Calculated properties

Crystal, Space group, Case, Functional, Result
GeBiSbSe4, -, sheet, GGA-PBEsol, a 3.991 Å; mean NN distance 2.780 Å; distance between the outermost atomic planes 10.36 Å; minimum first-shell distance around Bi 2.849 Å; maximum first-shell Bi–neighbour separation r_max 3.035 Å
Ba4Y2Mn7O15, "Cmmm, #65", -, PBE+U, a 4.097 Å; unit cell dimension b 51.61 Å; lattice constant c 3.932 Å
GeSi2N4, "Cc, #9", uniaxial strain ∥ [010]: -2.4%, GGA-PBE, a 6.669 Å; unit cell dimension b 9.167 Å; lattice constant c 5.744 Å; mass per unit volume 4.289 g/cm3; mean NN distance 1.757 Å; minimum first-shell distance around Si 1.726 Å
Ba4InNbO8, C2/m, at 6 GPa, r²SCAN, a 13.85 Å; unit cell dimension b 4.080 Å; lattice constant c 8.218 Å; mass per unit volume 6.633 g/cm3; mean NN distance 2.187 Å; minimum first-shell distance around In 2.040 Å